DFT results

Task: estimate the CCSD(T)//ωB97X-D3(BJ) result for the gas-phase dissociative ionization e⁻ + PO2H → PO2 + H⁺ + 2 e⁻ (remark: not checked against measurements).
Answer: thermodynamic energy threshold E_thr at 0 K 17.04 eV

Task: estimate the B2GP-PLYP-D3(BJ)//ωB97X-D3(BJ) result for the gas-phase dissociative ionization e⁻ + GeH3Ph → GeH2Ph⁺ + H + 2 e⁻ (remark: not checked against measurements).
Answer: thermodynamic energy threshold E_thr at 0 K 10.15 eV